Computed values

compound, system, functional, remark, result
(0001) surface of β-Si3N4 with NH2 and NH coverages of 6.0 and 6.0 nm⁻², "N atom (in C2H11AlHfN3; bonded to H, Al and Hf; donating an H bond to N) of the adsorbed product of the step Hf-N-H* + AlMe3 → Hf-N-AlMe2* + CH4 (earlier: HfCl4 binds at N-H and loses Cl as HCl, then NH3 replaces the grafted group's Cl with NH2, releasing HCl (three times)), coverage = 0.67/nm2", r²SCAN ΔSCF on r²SCAN+rVV10 geometries, "its lab check passed, but had no case like this; the product may have lower forms", nitrogen 1s ionisation energy referred to the adsorbate-free surface's vacuum level after calibration against a single measured line 399.36 eV; N 1s CLS relative to the substrate component -1.06 eV; initial-state term of ΔE_B(N 1s) relative to the substrate line -1.04 eV; final-state contribution to the N 1s core-level shift relative to the substrate peak -0.02 eV
Ru(0001)-(2×2) with 0.25 ML of O in hcp sites, "N atom (bonded to 2 C and Mo, and to Ru of the surface; one of 2 alike) of intact adsorbed Mo(NMe2)4, coverage = 0.99/nm2", r²SCAN ΔSCF on r²SCAN+rVV10 geometries, "its lab check passed, but had no case like this; partly dissociated, with a bond stretched by over 18%", "binding energy of the N 1s photoemission line (zero at the Fermi level, calibrated using one measured line) 397.79 eV"
clean TiN(100) surface, "surface N atom (bonded to 5 Ti, and to Ga of the adsorbate; level with the adsorbate-free surface's top heavy atom) beside intact adsorbed GaMe3, coverage = 0.86/nm2", r²SCAN ΔSCF on r²SCAN+rVV10 geometries, "its lab check passed, but had no case like this", "binding energy of the N 1s photoemission line (zero at the Fermi level, calibrated using one measured line) 397.18 eV; N 1s CLS relative to the substrate component -0.04 eV; initial-state term of ΔE_B(N 1s) relative to the substrate line -0.04 eV; final-state contribution to the N 1s core-level shift relative to the substrate peak 0.00 eV"
bare AlN(10-10), "N atom (bonded to 2 C and Si, and to Al of the surface; one of 2 alike) of intact adsorbed SiMe2(NMe2)2, coverage 1.08 per nm²", PBEsol ΔSCF on r²SCAN+rVV10 geometries, "its lab check passed, but had no case like this; at best metastable, as a reacted form is lower", nitrogen 1s ionisation energy referred to the adsorbate-free surface's vacuum level after calibration against a single measured line 405.51 eV; N 1s CLS relative to the substrate component 4.15 eV
am-SiO2 with a surface OH concentration of 4.1 per nm², "N atom (in C8H18MoN2; bonded to C and Mo; one of 2 alike) of the adsorbed product of the step O-H* + O-Mo(NtBu)2(NMe2)* → (O)2Mo(NtBu)2* + HNMe2 (earlier: Mo(NtBu)2(NMe2)2 binds at O-H and loses NMe2 as HNMe2), coverage = 0.69/nm2", r²SCAN ΔSCF on r²SCAN+rVV10 geometries, "its lab check passed, but had no case like this; one small patch, and a learned potential made the glass; the surface is metastable, as it has a lower form; the product may have lower forms", nitrogen 1s ionisation energy referred to the adsorbate-free surface's vacuum level after calibration against a single measured line 403.18 eV
H-terminated Si(111) (one H per top-layer Si atom), "N atom (in N2, which has no bond to the surface; bonded to N; one of 2 alike) of reacted N2O (split into N2 (with no bond to the surface) and O (on Si)), coverage = 0.87/nm2", r²SCAN ΔSCF on r²SCAN+rVV10 geometries, "other products may be lower; less sure, as electrons probably drifted into a level that the hole pulls down; a charge-transfer final state, so the main line may lie higher", nitrogen 1s ionisation energy referred to the adsorbate-free surface's vacuum level after calibration against a single measured line 406.18 eV
clean Mo(110), "N atom (in C6H18HfN3; bonded to 2 C and Hf, and to Mo of the surface; one of 2 alike) of the adsorbed product of the step Hf(NMe2)4 → Hf(NMe2)3* + NMe2*, coverage = 0.89/nm2", PBEsol ΔSCF on r²SCAN+rVV10 geometries, "its lab check passed, but had no case like this; the product may have lower forms", "binding energy of the N 1s photoemission line (zero at the Fermi level, calibrated using one measured line) 398.83 eV"
clean RuAl(110) surface, "N atom (in C2H5N; bonded to 2 C, and to Al and Ru of the surface) of reacted Ta(NMe2)5 (split into C8H24N4Ta (on Al and Ru), C2H5N (on Al and Ru) and H (on Ru)), coverage = 1.00/nm2", PBEsol ΔSCF on r²SCAN+rVV10 geometries, "its lab check passed, but had no case like this; other products may be lower", "binding energy of the N 1s photoemission line (zero at the Fermi level, calibrated using one measured line) 399.03 eV"
TiN(001)–amorphous HfO2–TiN(001) junction with O added at an areal density of 5.2 nm⁻², N atom (bonded to 1 Si at 1.74 Å and 3 Ti at 2.03 to 2.11 Å; bonded to the added Si; in the electrode's outer plane) at Si on Ti's site (0.9 Å outside the electrode's outer plane) in a stack, LAK ΔSCF on r²SCAN geometries, "atoms' shifts narrowly missed their lab check; one small model of the interface; the stack has a lower, rebuilt form; includes a wider rearrangement of the stack; atoms move off their sites", "nitrogen 1s photoelectron binding energy E_b below the Fermi level, calibrated to one experimental reference line 396.12 eV; N 1s XPS chemical shift from the mean line of the electrode interior in the defect-free stack -1.12 eV"
"OH-terminated m-HfO2(-111) (terminal OH: 2.3 nm⁻², bridging OH: 2.3 nm⁻²)", "N atom (in C6H18N3Zr; bonded to 2 C and Zr, and to Hf of the surface; one of 2 alike) of the adsorbed product of the step O-H* + Zr(NMe2)4 → O-Zr(NMe2)3* + HNMe2, coverage = 0.76/nm2", r²SCAN ΔSCF on r²SCAN+rVV10 geometries, "its lab check passed, but had no case like this; the product may have lower forms", nitrogen 1s ionisation energy referred to the adsorbate-free surface's vacuum level after calibration against a single measured line 403.03 eV
"amorphous Si2N2O with 1.7 NH2, 3.4 OH and 3.4 NH per nm²", surface N atom (bonded to H and 2 Si; 1.5 Å below the surface's top heavy atom), HSE06 ΔSCF on r²SCAN+rVV10 geometries, "its lab check passed, but had no case like this; one small patch, and a learned potential made the glass; the surface is metastable, as it has a lower form", "N 1s binding energy (referenced to the vacuum level, calibrated to one measured line) 403.28 eV; N 1s CLS relative to the substrate component 1.02 eV"
clean α-Al2O3(0001), "N atom (bonded to C and W, and to Al of the surface) of intact adsorbed W(NtBu)2(NMe2)2, coverage = 0.73/nm2", r²SCAN ΔSCF on r²SCAN+rVV10 geometries, "its lab check passed, but had no case like this", nitrogen 1s ionisation energy referred to the adsorbate-free surface's vacuum level after calibration against a single measured line 402.83 eV
a-SiO2-coated a-InGaZnO4 (model structure 2), added N atom (bonded to 1 H at 1.01 Å and 2 Si at 1.69 to 1.70 Å; 5.9 Å into the amorphous SiO2 from the interface) at an O vacancy with added NH (charge 0; 6.3 Å into the amorphous SiO2 from the interface) in a stack, HSE06 ΔSCF, atoms' shifts narrowly missed their lab check; one small model of the interface, "N 1s peak position (binding energy, amorphous InGaZnO4 VBM at zero, calibrated to one experimental peak) 395.68 eV"
bare InP(110), "N atom (in C6H18HfN3; bonded to 2 C and Hf, and to In of the surface) of the adsorbed product of the step Hf(NMe2)4 → Hf(NMe2)3* + NMe2*, coverage 0.68 per nm²", r²SCAN ΔSCF on r²SCAN+rVV10 geometries, "its lab check passed, but had no case like this; the product may have lower forms", nitrogen 1s ionisation energy referred to the adsorbate-free surface's vacuum level after calibration against a single measured line 403.61 eV